Simulation summary

r²SCAN+rVV10 gives H2O adsorbed on a full inhibitor layer of 1,2,4-triazole (bound by triazole + OH* → C2H2N3* + H2O; 3.4 per nm²) on amorphous SiO2 with 4.1 OH per nm² (1.45 nm² cell) (remark: this method missed its lab check on layers' densities and losses; one patch of a glass that a learned potential made; the slab has a lower form) an adsorption energy for molecular (undissociated) adsorption, negative if favourable of -0.69 eV.